Relaxed structures from a DFT study of P on In's site near the interface of Al2O3 on In-terminated InP(001)

They can include metastable forms and reference structures, such as a clean host or a free molecule. Learned potentials proposed many of the starting structures, and made any amorphous part.

A periodic cell (Al58H2In55O98P49, charge -2), relaxed in r2SCAN:
262
Lattice="11.8136 0 0 0 11.8136 0 0.3338 0.4991 31.6408" pbc="T T T"
In 0.492 0.156 0.07
O 7.873 10.863 0.104
In 8.988 3.074 0.157
In 2.753 3.334 0.25
In 11.496 6.304 0.174
In 6.053 0.066 0.422
In 8.904 9.24 0.908
In 2.916 9.113 1.001
P 4.492 4.801 1.544
P 7.387 1.811 1.694
P 10.263 4.674 1.706
P 1.513 1.738 1.821
P 1.33 7.441 1.84
P 7.274 7.52 1.761
P 10.617 10.808 1.846
P 4.525 10.676 2.032
In 5.858 3.311 3.136
In 8.93 0.33 3.199
In 11.797 3.225 3.199
In 3.021 6.091 3.222
In 8.805 6.13 3.252
In 11.824 9.141 3.312
In 2.941 0.356 3.394
In 5.95 9.028 3.375
P 4.501 1.819 4.737
P 10.33 1.799 4.738
P 1.499 4.66 4.695
P 7.338 4.676 4.731
P 10.319 7.619 4.707
P 7.466 10.611 4.687
P 4.375 7.618 4.768
P 1.51 10.587 4.791
In 5.958 0.267 6.178
In 11.79 0.271 6.205
In 2.961 3.223 6.225
In 8.852 3.242 6.221
In 5.887 6.156 6.232
In 11.834 6.164 6.18
In 8.883 9.12 6.211
In 2.951 9.114 6.281
P 7.408 1.74 7.679
P 1.458 1.753 7.666
P 4.413 4.694 7.709
P 10.338 4.72 7.673
P 1.451 7.635 7.71
P 7.372 7.661 7.663
P 4.452 10.624 7.663
P 10.348 10.586 7.695
In 2.931 0.266 9.138
In 8.871 0.26 9.171
In 5.941 3.23 9.155
In 11.807 3.235 9.168
In 2.919 6.152 9.196
In 8.853 6.198 9.16
In 5.89 9.125 9.161
In 11.797 9.109 9.222
P 4.451 1.729 10.555
P 10.331 1.761 10.637
P 7.37 4.744 10.634
P 4.415 7.633 10.616
P 1.448 10.643 10.645
P 7.379 10.593 10.608
P 1.449 4.683 10.679
P 10.329 7.602 10.687
In 5.882 0.255 12.072
In 3.053 3.231 12.066
In 8.823 3.232 12.094
In 2.875 9.061 12.071
In 8.832 9.12 12.114
In 11.771 0.289 12.171
In 11.79 6.11 12.242
In 5.874 6.192 12.174
P 1.618 1.737 13.548
P 7.269 1.834 13.494
P 4.431 10.501 13.459
P 4.342 4.778 13.618
P 1.384 7.705 13.611
P 7.377 7.666 13.616
P 10.212 10.672 13.578
P 10.215 4.641 13.734
In 8.793 0.479 15.001
In 5.916 9.199 15.045
In 3.036 11.974 14.96
P 1.36 3.305 15.057
In 5.838 3.296 15.053
In 11.558 9.073 15.054
In 2.513 5.936 15.17
In 8.828 6.236 15.192
P 11.161 3.734 15.581
P 4.61 1.509 16.427
P 10.362 1.868 16.421
P 4.492 7.563 16.401
P 1.313 10.676 16.369
P 7.256 10.862 16.467
P 7.35 4.643 16.632
P 10.441 7.521 16.706
In 2.823 9.004 17.506
In 8.8 9.187 17.499
In 2.938 2.926 17.599
In 6.258 6.533 17.905
In 8.822 3.011 18.079
In 1.897 5.483 18.112
In 6.035 0.434 18.391
O 1.484 7.565 18.371
O 7.316 8.131 18.601
In 1.123 11.664 18.701
O 1.576 1.854 18.876
O 7.772 1.414 19.14
O 4.509 3.228 19.167
O 2.724 10.301 19.2
H 9.514 3.999 19.319
O 8.607 10.247 19.401
O 3.458 5.934 19.664
O 4.372 0.643 19.781
Al 0.816 8.17 19.833
O 0.806 4.569 19.882
Al 7.136 9.29 19.92
O 5.613 10.152 19.88
Al 4.708 4.737 19.965
O 6.102 5.832 19.951
O 11.207 9.179 19.965
Al 1.148 2.865 20.237
Al 10.074 10.647 20.346
Al 4.019 10.802 20.311
O 11.638 11.611 20.312
Al 4.388 2.192 20.734
Al 7.962 1.404 20.936
O 11.779 7.018 20.9
O 11.431 2.437 21.005
O 2.243 8.279 20.974
Al 3.131 6.791 21.138
O 6.251 2.146 21.16
O 9.543 0.472 21.329
O 2.62 2.89 21.253
Al 0.468 5.444 21.349
O 7.17 8.226 21.404
Al 6.22 6.701 21.514
O 4.78 4.018 21.594
Al 10.841 8.395 21.644
O 8.52 3.051 21.711
O 9.516 9.664 21.749
Al 11.375 0.78 21.847
O 3.166 10.615 21.96
Al 10.254 3.233 22.098
Al 6.701 3.656 22.132
O 2.147 5.623 22.101
O 4.56 6.921 22.133
O 7.308 11.929 22.136
O 10.905 4.88 22.345
O 4.268 1.124 22.361
Al 2.121 9.235 22.509
O 1.24 0.884 22.585
Al 3.083 4.051 22.577
O 6.925 5.434 22.553
O 9.762 7.409 22.689
Al 8.372 8.608 22.744
O 0.311 9.122 22.68
Al 5.951 1.054 22.795
Al 8.936 11.485 23.003
Al 2.848 12.084 23.021
O 10.815 11.509 23.304
O 10.967 2.31 23.443
O 6.469 2.675 23.587
Al 10.227 5.992 23.604
O 2.823 8.087 23.717
O 1.594 3.729 23.756
O 4.127 4.742 23.871
O 8.464 10.001 23.937
Al 1.038 2.039 23.964
Al 3.775 6.553 23.953
Al 11.786 10.272 24.015
O 8.784 1.117 24.144
O 7.53 7.713 24.076
Al 7.228 6.003 24.24
O 1.799 10.364 24.227
O 8.917 5.189 24.439
O 6.118 0.424 24.584
O 2.778 1.237 24.553
O 11.679 6.351 24.574
Al 7.289 1.732 24.799
Al 1.148 5.096 24.86
O 5.24 6.824 24.887
Al 10.264 1.618 25.065
Al 2.377 8.965 25.197
Al 8.119 8.957 25.342
O 12.05 1.432 25.417
Al 5.012 4.597 25.39
O 6.76 4.779 25.427
O 2.576 5.956 25.379
O 10.975 9.57 25.414
O 6.314 9.57 25.621
O 9.408 7.605 25.776
Al 8.488 4.123 25.893
Al 11.329 7.767 25.858
O 10.175 3.309 25.965
Al 3.673 1.417 26.066
O 4.586 2.991 26.132
Al 5.372 8.156 26.059
Al 6.048 11.253 26.056
O 7.777 2.501 26.251
O 1.22 8.314 26.341
O 3.694 8.757 26.329
O 1.013 4.282 26.448
O 9.706 0.463 26.479
O 4.541 11.829 26.75
O 8.561 9.732 26.931
Al 10.242 10.523 26.886
Al 0.737 0.98 27.003
O 4.476 5.34 27.023
Al 2.596 5.095 27.14
Al 11.382 3.589 27.233
O 11.081 6.544 27.193
Al 9.315 6.65 27.248
O 6.552 7.46 27.248
O 12.047 11.177 27.237
O 2.373 1.457 27.315
O 8.649 5.046 27.432
O 6.911 12.09 27.406
Al 8.406 1.282 27.576
Al 2.572 8.102 27.718
Al 4.799 3.654 27.888
O 11.516 1.998 28.044
O 1.907 6.439 28.1
Al 5.544 6.331 28.267
Al 7.643 8.858 28.278
O 3.057 3.808 28.374
O 10.798 9.431 28.425
O 4.139 7.569 28.511
Al 5.365 12.177 28.53
O 4.87 2.084 28.622
O 6.163 4.623 28.624
Al 12.07 6.142 28.559
O 8.593 2.672 28.744
O 8.831 7.474 28.675
O 6.082 9.69 28.654
O 11.656 4.437 28.812
O 1.985 9.535 28.837
Al 0.391 10.38 28.776
Al 3.051 1.939 28.948
Al 7.893 4.247 28.893
O 9.195 12.116 29.027
O 3.671 11.956 29.34
Al 10.625 1.245 29.413
Al 5.147 8.557 29.574
Al 10.004 8.408 29.688
O 11.46 7.12 29.81
O 8.467 9.546 29.783
O 6.087 7.088 29.924
O 11.769 11.73 29.89
Al 3.003 10.511 29.964
Al 8.021 11.215 29.992
O 6.429 12.047 30.01
O 1.722 2.168 30.141
Al 0.554 3.507 30.176
O 8.146 4.838 30.581
O 10.9 2.497 30.727
O 4.141 9.374 30.714
H 4.256 3 30.885
O 1.265 4.761 31.19
O 10.366 8.456 31.44
O 2.082 10.847 31.414
In 6.811 6.207 31.637

A periodic cell (Al58H2In55O98P49, charge +2), relaxed in HSE06:
262
Lattice="11.8136 0 0 0 11.8136 0 0.3338 0.4991 31.6408" pbc="T T T"
In 6.414 5.702 0.009
In 0.5 0.136 0.061
O 7.853 10.82 0.108
In 8.961 3.06 0.158
In 2.723 3.314 0.24
In 11.488 6.286 0.172
In 6.05 0.019 0.433
In 8.893 9.206 0.885
In 2.904 9.082 0.961
P 4.496 4.733 1.568
P 7.393 1.761 1.705
P 10.265 4.639 1.709
P 1.515 1.701 1.827
P 1.34 7.409 1.844
P 7.289 7.467 1.776
P 10.614 10.757 1.849
P 4.52 10.616 2.035
In 5.87 3.245 3.143
In 8.937 0.281 3.19
In 11.78 3.171 3.188
In 3.032 6.06 3.211
In 8.815 6.072 3.255
In 11.823 9.092 3.303
In 2.942 0.301 3.378
In 5.939 8.966 3.362
P 4.501 1.755 4.745
P 1.501 4.61 4.68
P 7.345 4.615 4.747
P 10.329 7.563 4.718
P 7.467 10.551 4.684
P 10.329 1.738 4.758
P 4.385 7.562 4.791
P 1.512 10.534 4.796
In 5.96 0.199 6.158
In 11.79 0.201 6.191
In 2.944 3.158 6.189
In 8.84 3.172 6.22
In 5.897 6.092 6.221
In 11.848 6.104 6.157
In 8.888 9.065 6.187
In 2.955 9.066 6.267
P 1.466 1.674 7.67
P 7.394 1.665 7.709
P 4.393 4.629 7.694
P 10.362 4.643 7.671
P 1.457 7.58 7.722
P 7.391 7.601 7.667
P 10.353 10.51 7.715
P 4.466 10.56 7.682
In 2.936 0.193 9.116
In 5.87 3.142 9.122
In 11.801 3.135 9.137
In 8.892 6.137 9.106
In 5.912 9.056 9.138
In 8.875 0.177 9.157
In 2.932 6.096 9.163
In 11.8 9.032 9.218
P 7.351 4.69 10.539
P 4.384 1.672 10.618
P 4.431 7.565 10.626
P 7.395 10.508 10.639
P 10.346 1.666 10.66
P 1.443 4.611 10.664
P 10.345 7.503 10.736
P 1.471 10.565 10.669
In 8.746 3.161 11.951
In 5.854 11.976 12.028
In 2.985 3.204 12.083
In 5.97 6.157 12.088
In 2.907 8.993 12.058
In 8.864 9.047 12.118
In 11.823 0.224 12.17
In 11.798 5.976 12.227
P 7.279 1.736 13.433
P 4.517 4.63 13.539
P 4.429 10.443 13.489
P 1.435 7.561 13.64
P 10.35 10.518 13.61
P 1.559 1.748 13.694
P 10.118 4.409 13.717
P 7.419 7.597 13.663
In 8.96 0.47 14.796
In 3.053 6.103 14.94
In 6.038 9.254 15.033
In 3.015 11.888 14.969
In 5.859 3.089 15.051
In 8.781 6.025 15.148
In 11.692 8.951 15.136
P 10.351 2.882 15.327
P 0.622 2.452 15.586
P 1.697 4.317 16.307
P 4.678 1.31 16.44
P 4.532 7.632 16.444
P 1.285 10.668 16.44
P 7.515 10.862 16.449
P 7.226 4.602 16.668
P 10.417 7.301 16.692
In 2.791 8.988 17.557
In 8.897 9.105 17.609
In 3.149 2.741 17.724
In 0.447 5.772 17.998
In 6.187 6.534 18.009
In 8.603 3.161 18.203
O 1.349 7.64 18.354
In 6.109 0.309 18.452
O 7.277 8.165 18.583
O 1.565 1.917 18.846
In 1.173 11.686 18.792
H 10.102 3.625 18.884
O 7.809 1.455 19.107
O 4.495 3.317 19.154
O 2.784 10.332 19.192
O 8.632 10.255 19.389
O 3.481 6.019 19.624
O 4.351 0.723 19.738
O 0.655 4.633 19.799
O 5.686 10.307 19.805
Al 0.829 8.263 19.883
Al 7.158 9.321 19.939
Al 4.642 4.812 20.007
O 6.13 5.81 19.979
O 11.21 9.253 19.953
Al 1.116 2.925 20.218
Al 4.043 10.889 20.331
O 11.642 11.687 20.313
Al 10.084 10.706 20.383
Al 4.407 2.24 20.768
O 11.731 7.046 20.811
Al 7.975 1.44 20.96
O 11.418 2.496 20.987
O 2.247 8.321 20.965
O 6.27 2.189 21.108
Al 3.118 6.809 21.104
O 2.594 2.968 21.197
O 9.539 0.497 21.314
Al 0.429 5.492 21.351
O 7.135 8.256 21.39
O 8.541 3.108 21.617
O 4.761 4.007 21.59
Al 6.203 6.718 21.552
Al 10.815 8.419 21.641
O 9.486 9.664 21.715
Al 11.373 0.85 21.899
O 3.186 10.647 21.94
O 2.101 5.635 22.03
Al 10.255 3.275 22.115
Al 6.686 3.682 22.13
O 4.539 6.928 22.117
O 7.306 11.958 22.113
O 4.279 1.139 22.334
O 10.882 4.925 22.345
Al 2.132 9.266 22.521
O 1.26 0.932 22.573
Al 3.039 4.093 22.582
O 6.906 5.445 22.56
O 0.312 9.126 22.642
O 9.752 7.423 22.665
Al 8.362 8.621 22.749
Al 5.956 1.054 22.824
Al 8.936 11.505 23.02
Al 2.849 12.104 23.03
O 10.819 11.495 23.256
O 10.966 2.288 23.402
O 6.5 2.663 23.553
Al 10.196 6.036 23.643
O 1.578 3.759 23.742
O 2.828 8.102 23.698
O 4.113 4.77 23.853
O 8.463 10.013 23.92
Al 1.064 2.057 23.983
Al 3.778 6.579 23.981
Al 11.782 10.271 23.996
O 8.797 1.139 24.128
O 7.528 7.727 24.057
O 1.807 10.37 24.171
Al 7.186 6.026 24.266
O 8.888 5.206 24.438
O 2.784 1.258 24.548
O 6.134 0.43 24.579
O 11.674 6.377 24.566
Al 7.302 1.741 24.805
Al 1.139 5.128 24.87
O 5.265 6.845 24.875
Al 10.254 1.65 25.097
Al 2.381 8.976 25.183
Al 8.122 8.972 25.344
O 12.043 1.454 25.409
Al 4.99 4.595 25.39
O 6.736 4.766 25.414
O 2.576 5.982 25.36
O 10.978 9.587 25.397
O 6.325 9.585 25.622
O 9.412 7.611 25.754
O 10.181 3.344 25.949
Al 8.477 4.144 25.904
Al 11.331 7.793 25.867
Al 3.665 1.43 26.086
O 4.57 3 26.123
Al 5.381 8.174 26.076
Al 6.051 11.264 26.071
O 7.796 2.513 26.24
O 1.224 8.34 26.321
O 3.699 8.774 26.301
O 1.013 4.308 26.442
O 9.698 0.487 26.479
O 4.543 11.847 26.744
O 8.577 9.744 26.92
Al 10.247 10.544 26.89
Al 0.719 1.006 27.007
O 4.465 5.351 27.008
Al 2.593 5.112 27.148
Al 11.38 3.621 27.236
O 11.081 6.566 27.189
Al 9.314 6.666 27.242
O 6.567 7.464 27.241
O 12.032 11.203 27.23
O 2.359 1.467 27.314
O 8.639 5.066 27.437
O 6.906 12.115 27.409
Al 8.4 1.306 27.595
Al 2.579 8.127 27.704
Al 4.785 3.672 27.886
O 11.5 2.026 28.038
O 1.912 6.469 28.084
Al 5.545 6.344 28.257
Al 7.671 8.873 28.28
O 3.047 3.824 28.367
O 10.813 9.441 28.416
O 4.158 7.597 28.47
Al 5.366 12.211 28.541
O 4.856 2.106 28.616
O 6.147 4.644 28.615
Al 12.078 6.167 28.553
O 8.564 2.701 28.746
O 8.843 7.486 28.671
O 6.117 9.689 28.663
O 11.667 4.462 28.809
O 1.993 9.563 28.81
Al 0.397 10.399 28.766
Al 3.04 1.956 28.949
Al 7.869 4.27 28.907
O 9.188 12.145 29.036
O 3.675 11.977 29.338
Al 10.628 1.259 29.415
Al 5.157 8.565 29.56
Al 10.024 8.412 29.683
O 11.488 7.136 29.815
O 8.501 9.562 29.773
O 6.059 7.079 29.938
Al 3.011 10.524 29.945
O 11.771 11.746 29.887
Al 8.018 11.219 29.987
O 6.429 12.062 30.021
O 1.707 2.177 30.142
Al 0.537 3.516 30.177
O 8.08 4.828 30.627
O 10.873 2.519 30.72
O 4.138 9.376 30.691
H 4.235 3.034 30.858
O 1.248 4.749 31.216
O 10.349 8.415 31.443
O 2.089 10.84 31.4

A periodic cell (Al58H2In55O98P49, charge +2), relaxed in HSE06:
262
Lattice="11.8136 0 0 0 11.8136 0 0.3338 0.4991 31.6408" pbc="T T T"
In 6.429 5.703 0.006
In 0.512 0.132 0.057
O 7.875 10.815 0.096
In 8.979 3.055 0.154
In 2.736 3.317 0.232
In 11.484 6.3 0.169
In 6.072 0.013 0.428
In 8.916 9.216 0.898
In 2.93 9.085 0.975
P 4.514 4.739 1.576
P 7.416 1.757 1.71
P 10.289 4.64 1.712
P 1.534 1.706 1.828
P 1.356 7.412 1.85
P 7.315 7.472 1.786
P 10.636 10.765 1.865
P 4.547 10.622 2.046
In 5.9 3.256 3.145
In 8.964 0.291 3.209
In 11.819 3.189 3.199
In 3.06 6.074 3.222
In 8.847 6.081 3.262
In 0.041 9.103 3.315
In 2.973 0.321 3.382
In 5.973 8.978 3.375
P 1.545 4.623 4.711
P 10.361 7.576 4.734
P 7.494 10.564 4.713
P 4.535 1.771 4.758
P 10.361 1.759 4.772
P 7.378 4.627 4.756
P 4.42 7.575 4.81
P 1.546 10.554 4.805
In 5.989 0.223 6.182
In 11.835 0.232 6.2
In 3.014 3.189 6.222
In 8.869 3.189 6.237
In 0.074 6.128 6.176
In 5.946 6.114 6.237
In 8.926 9.078 6.21
In 2.997 9.097 6.278
P 1.526 1.699 7.688
P 7.414 1.695 7.744
P 4.484 4.647 7.747
P 10.389 4.668 7.684
P 1.508 7.611 7.737
P 7.432 7.614 7.706
P 10.389 10.547 7.722
P 4.5 10.586 7.716
In 11.859 3.178 9.127
In 8.927 6.142 9.15
In 2.993 0.237 9.161
In 8.897 0.198 9.168
In 5.954 3.179 9.226
In 3.013 6.145 9.17
In 5.957 9.089 9.168
In 11.849 9.082 9.214
P 10.404 1.689 10.635
P 1.501 4.67 10.634
P 4.421 1.711 10.706
P 7.489 4.677 10.693
P 4.5 7.597 10.675
P 10.39 7.559 10.716
P 7.429 10.544 10.68
P 1.506 10.611 10.697
In 5.957 0.242 12.108
In 8.961 3.146 12.105
In 2.965 3.259 12.119
In 8.888 9.043 12.13
In 2.98 9.071 12.076
In 11.788 0.224 12.173
In 11.916 6.11 12.172
In 6.004 6.152 12.154
P 4.428 10.568 13.523
P 7.434 1.77 13.56
P 4.49 4.653 13.593
P 1.509 7.645 13.64
P 10.331 10.525 13.631
P 1.337 1.917 13.745
P 7.528 7.539 13.701
P 10.567 4.471 13.805
In 2.991 0.271 14.98
In 8.938 0.34 14.997
In 2.942 6.06 15.002
In 5.992 9.171 14.99
In 5.932 3.17 15.071
P 11.873 3.183 15.13
In 11.755 9.021 15.12
In 8.972 5.996 15.246
P 10.588 1.847 16.433
P 1.332 4.523 16.427
P 4.566 7.528 16.416
P 1.397 10.705 16.385
P 4.647 1.474 16.453
P 7.319 10.827 16.457
P 7.389 4.566 16.663
P 10.46 7.458 16.749
In 2.941 9.044 17.457
In 8.786 9.137 17.549
In 3.013 2.896 17.636
In 6.276 6.449 17.989
In 0.393 0.422 18.17
In 8.848 3.043 18.153
O 1.435 7.902 18.359
In 6.062 0.357 18.497
In 0.225 6.233 18.532
O 7.245 8.142 18.57
O 1.48 2.056 18.766
O 7.837 1.431 19.094
O 4.379 3.329 19.114
H 9.79 4.069 19.17
O 2.674 10.106 19.279
O 8.6 10.243 19.344
O 3.377 5.998 19.64
O 4.279 0.681 19.706
Al 1.293 8.98 19.746
O 5.628 10.285 19.789
O 0.657 4.63 19.861
Al 7.116 9.303 19.927
Al 4.563 4.809 19.995
O 6.054 5.797 19.957
O 11.417 9.365 20.012
O 11.453 11.837 20.008
Al 1.078 2.943 20.229
Al 10.071 10.673 20.325
Al 3.949 10.846 20.306
O 11.619 6.93 20.604
Al 4.343 2.221 20.731
Al 7.947 1.426 20.943
O 6.227 2.168 21.048
O 11.369 2.493 20.98
Al 3.049 6.781 21.128
O 2.215 8.292 21.086
O 2.554 2.932 21.204
O 9.5 0.449 21.327
Al 0.383 5.495 21.393
O 7.11 8.219 21.363
Al 6.16 6.695 21.538
Al 10.913 8.348 21.509
O 8.502 3.066 21.65
O 4.714 3.979 21.564
O 9.509 9.535 21.578
Al 11.317 0.839 21.835
O 3.133 10.626 21.947
Al 10.215 3.265 22.129
Al 6.648 3.652 22.096
O 2.051 5.625 22.09
O 4.497 6.882 22.118
O 7.271 11.944 22.093
O 4.247 1.125 22.298
O 10.869 4.891 22.399
O 1.207 0.897 22.521
O 6.87 5.412 22.535
Al 3.005 4.062 22.586
O 9.818 7.386 22.628
Al 2.12 9.232 22.614
Al 8.419 8.554 22.674
O 0.303 9.031 22.674
Al 5.916 1.023 22.8
Al 8.912 11.498 23
Al 2.813 12.106 22.977
O 10.81 11.43 23.175
O 10.929 2.247 23.396
O 6.458 2.628 23.52
O 1.552 3.712 23.746
Al 10.181 6.03 23.667
O 4.097 4.731 23.849
O 2.849 8.083 23.766
O 8.491 9.964 23.84
Al 1.008 2.015 23.952
Al 3.771 6.543 23.98
O 7.554 7.686 24.003
Al 11.736 10.205 23.972
O 8.774 1.097 24.131
Al 7.161 5.996 24.241
O 1.759 10.317 24.203
O 8.865 5.177 24.433
O 2.747 1.219 24.514
O 6.107 0.402 24.559
O 11.669 6.347 24.588
Al 7.27 1.718 24.778
Al 1.125 5.088 24.868
O 5.272 6.82 24.855
Al 10.223 1.627 25.102
Al 2.367 8.956 25.235
Al 8.129 8.941 25.282
O 12.012 1.409 25.392
Al 4.971 4.547 25.383
O 6.715 4.729 25.394
O 2.568 5.932 25.368
O 10.957 9.555 25.402
O 6.323 9.554 25.578
O 9.405 7.569 25.73
Al 8.452 4.118 25.894
Al 11.326 7.759 25.872
O 10.16 3.315 25.954
Al 3.641 1.388 26.053
O 4.552 2.956 26.115
Al 5.374 8.15 26.053
Al 6.038 11.231 26.051
O 7.776 2.481 26.218
O 3.695 8.735 26.344
O 0.993 4.271 26.443
O 1.21 8.308 26.361
O 9.681 0.458 26.478
O 4.527 11.812 26.719
O 8.558 9.708 26.88
Al 10.229 10.512 26.882
Al 0.701 0.971 26.988
O 4.456 5.313 27.003
Al 2.576 5.074 27.142
Al 11.362 3.59 27.237
O 11.059 6.536 27.196
Al 9.293 6.639 27.227
O 6.533 7.44 27.239
O 12.018 11.171 27.233
O 2.343 1.429 27.29
O 8.609 5.042 27.428
O 6.891 12.08 27.398
Al 8.381 1.282 27.584
Al 2.567 8.08 27.737
Al 4.772 3.636 27.884
O 11.494 1.992 28.033
O 1.893 6.421 28.095
Al 7.639 8.852 28.246
Al 5.523 6.316 28.261
O 3.032 3.78 28.356
O 10.788 9.421 28.413
O 4.129 7.541 28.522
Al 5.354 12.167 28.528
O 4.846 2.067 28.614
O 6.125 4.618 28.628
Al 12.056 6.132 28.556
O 6.075 9.67 28.624
O 8.53 2.677 28.733
O 8.819 7.468 28.65
O 11.649 4.427 28.813
O 1.972 9.523 28.838
Al 0.381 10.366 28.766
Al 3.027 1.914 28.923
Al 7.85 4.25 28.904
O 9.182 12.128 29.031
O 3.658 11.938 29.316
Al 10.631 1.224 29.413
Al 5.149 8.544 29.558
Al 9.99 8.395 29.669
O 8.462 9.539 29.746
O 11.457 7.105 29.814
O 6.076 7.073 29.936
O 11.768 11.712 29.895
Al 3.001 10.497 29.951
Al 8.015 11.2 29.978
O 6.419 12.027 30.018
O 1.71 2.144 30.138
Al 0.544 3.489 30.171
O 8.086 4.814 30.624
O 10.877 2.491 30.718
O 4.144 9.364 30.699
H 4.256 3.058 30.851
O 1.255 4.724 31.207
O 10.345 8.427 31.427
O 2.105 10.838 31.419
